{"compound": "h-boron nitride", "space_group": "#194", "system": "N-on-B antisite defect complexed with an O dopant on a N site, at the measured lattice, charge +1, atom: O with 2 B at 1.38 Å, part of the defect", "method": "PBEsol ΔSCF on r²SCAN geometries", "remark": "such values missed their lab check", "O 1s core-level shift with respect to O_N in the +1 charge state [eV]": -3.13}
{"compound": "W(CO)₆(g) + 6 NH₃(g) → W(s) + 6 HCN(g) + 6 H₂O(g)", "method": "optB88-vdW//rev-vdW-DF2", "remark": "this method missed its lab check, putting depositions too far uphill", "ΔEel for the reaction [eV]": 7.75, "ΔG at 200 °C with each gas at 1 bar [eV]": 3.71, "ΔG at 300 °C with each gas at 1 bar [eV]": 2.97, "ΔG at 400 °C with each gas at 1 bar [eV]": 2.23}
{"compound": "4H-SiC", "space_group": "P63mc", "system": "B on C's site next to a vacancy of Si, on the hexagonal site of Si and the quasi-cubic site of C, net spin 0 μB at charge +3 and 1 μB at charge +2", "method": "hybrid DFT (HSE06)", "remark": "it has rearranged away from the named sites; the spin is unsure; may be a broken-symmetry spin state; one charge is never the lowest (negative U)", "mass-weighted displacement ΔQ between charge states +3 and +2 [amu^½ Å]": 0.90, "maximum atomic displacement between charge states +3 and +2 [Å]": 0.13}
{"compound": "surface reaction CH₃OH(ads) → CH₃O(ads) + H(ads) on Cp-covered Ru(101̄5) (1.8 Cp nm⁻²)", "system": "1.69 nm² cell", "method": "harmonic transition-state theory on optB88-vdW//rev-vdW-DF2", "remark": "the same calculation in rev-vdW-DF2 missed its lab check on clean surfaces' barriers", "log10 kf(200 °C) in s⁻¹": 8.3, "log10 kf(300 °C) in s⁻¹": 9.1, "log10 kf(400 °C) in s⁻¹": 9.7, "log10 of the reverse rate coefficient in s⁻¹ per surface site at 300 °C, for unit coverages of the reacting species": 0.8}